Ge substituting for C (next to 6 Cr) in TaCrGaC (#164) (1 of 8 replaced) was studied in HSE06 hybrid DFT (remark: doubtful: the cells may be in different spin or electronic states, so their differences needn't come from the stated change), where its density of states within about 0.4 eV of the Fermi level equals 0.269 states/eV per atom. Sc2Te3 (#11) was studied in WC (remark: doubtful: the gap is so narrow that the bands may be inverted), where its hole mass (harmonic mean over directions) equals 0.199 m_e. Within OFR2, Ti2GaGe3 (#38) is found to have a density of states within about 0.2 eV of the Fermi level of 0.329 states/eV per atom. A (010)-oriented surface of La3Au4Sn2 (#12) (7.0-Å-thick slab) was studied in GGA-PBEsol, where its density of states within about 0.2 eV of the Fermi level equals 0.580 states/eV per atom. CaY2InN (#123) was studied in r2SCAN+SOC, where its formation energy equals -1.13 eV per atom. Within GGA-PBEsol, a (010)-oriented surface of PdAuBi4 (#14) (6.8-Å-thick slab) (remark: doubtful) is found to have a density of states within about 0.2 eV of the Fermi level of 0.572 states/eV per atom. The (100) surface of NdRh2Ge2 (I4/mmm) (8.2 Å film) was studied in GGA-PBEsol, where its surface energy equals 1.65 J/m². Within GGA-PBEsol, N substituting for O (next to 2 Zr) in Ba3Zr2TaO9 (P-3m1) (1 in 18) is found to have a density of states within about 0.4 eV of the Fermi level of 0.143 states/eV per atom. Within vdW-DF-cx, CuTi2O5 (#15) (remark: doubtful: the run may have ended in a false, metastable or unconverged electronic or spin state) is found to have a largest spin moment on one atom of 0.001 μB. Within r2SCAN+SOC, Se substituting for N (site 2 of 2) in Ta2N (P-31m) (1 in 9) is found to have a density of states within about 0.4 eV of the Fermi level of 0.396 states/eV per atom. Within HSE06 hybrid DFT, O substituting for P (site 4 of 7) in In4Al3P7 (#160) (1 of 21 replaced) is found to have a computed widest gap near the Fermi level of 0.388 eV and a computed gap between filled and empty levels of 0.000 eV. MgScNiCu (F-43m) was studied in GGA-PBEsol, where its lowest optical phonon at the zone centre (negative if imaginary) equals 108.3 cm⁻¹. Within PBEsol+DMFT, IrCo (#187) is found to have a largest lasting moment of a d shell in the paramagnet of 0.747 μB, a largest instantaneous moment of a d shell of 1.645 μB and a mass enhancement of the quasiparticles of 1.932. A (001)-oriented surface of Li2O (#136) (9.2-Å-thick slab) was studied in optB88-vdW, where its ionization energy equals 5.28 eV. A neutral Cu interstitial defect in Ba3Sr3As4P2 (#189) (simulation box of 36 atoms) was studied in r2SCAN meta-GGA, where its largest shift of a host atom equals 0.443 Å. Within r2SCAN meta-GGA, Ca3Zn (#62) is found to have a volume of 34.4 Å³ per atom. V2FeNiSn2 (#122) was studied in r2SCAN meta-GGA, where its elastic constant C13 equals 101.0 GPa, its elastic constant C33 equals 273.3 GPa, its elastic constant C44 equals 49.48 GPa, its Poisson's ratio (Hill average) equals 0.332, its longitudinal speed of sound in a polycrystal equals 5.521 km/s and its transverse speed of sound in a polycrystal equals 2.772 km/s. Pd2Co8Ni (#12) was studied in HSE03, where its density of states within about 0.4 eV of the Fermi level equals 0.397 states/eV per atom, its spin polarisation near the Fermi level equals -45.33 % and its largest spin moment on one atom equals 2.213 μB. Within MS-B86bl, ThRh2B2C (#139) is found to have a density of states within about 0.2 eV of the Fermi level of 0.188 states/eV per atom. Within GGA-PBEsol, a (101)-oriented surface of WPt5Zn4 (#123) (11.0-Å-thick slab) is found to have a surface energy of 2.19 J/m². ordered Cu2Mo0.5W1.5O7 (#1) was studied in GGA-PBEsol, where its bulk modulus equals 76 GPa. Cu5Hg2Al (#69) was studied in LDA+SOC, where its volume equals 13.3 Å³ per atom. A neutral Cd antisite on the Zn site in ordered Cd0.75Zn0.25Se0.5Te0.5 (#25) (supercell size: 32 atoms, reference: pure elements) was studied in MACE-MPA-0 (machine-learned potential), where its formation energy equals 0.02 eV. Within HISS+SOC, a (100)-oriented surface of K2MgGeS4 (#5) (7.1-Å-thick slab) is found to have an ionization energy of 5.71 eV. Within r2SCAN meta-GGA, Pb6S2Te3Se (#5) is found to have a formation energy of -0.56 eV per atom. Within r2SCAN+rVV10, a sheet of Mo2Se3Te (Pm) (1 layer) is found to have a cleavage energy of 0.33 J/m². Within r2SCAN meta-GGA, Al substituting for Si (site 1 of 10) in SnSi5 (#156) (1 of 30 replaced) is found to have a lattice constant a of 3.945 Å, a lattice constant c of 19.90 Å, a mean distance from the doped site to its 4 nearest neighbours of 2.569 Å and a change in volume per atom of 0.290 %. Within PET-OMat-S (machine-learned potential), a (11-20)-oriented surface of Ba4IrCuZn2 (#187) (4.4-Å-thick slab) is found to have a surface energy of 0.37 J/m². A (110)-oriented surface of ordered InTe0.5S0.5 (#31) (9.4-Å-thick slab) was studied in r2SCAN meta-GGA, where its ionization energy equals 5.49 eV. Mg7PbS4Se2Te2 (#107) was studied in r2SCAN meta-GGA, where its volume equals 21.8 Å³ per atom. Within r2SCAN meta-GGA, Rb2MgFeH6 (#164) is found to have a bulk modulus of 23 GPa. Ta6VFe (I4/mmm) was studied in PET-OMat-S (machine-learned potential), where its elastic constant C44 equals 42.75 GPa, its Poisson's ratio (Hill average) equals 0.390, its longitudinal speed of sound in a polycrystal equals 4.150 km/s, its transverse speed of sound in a polycrystal equals 1.764 km/s and its elastic Debye temperature equals 232.4 K.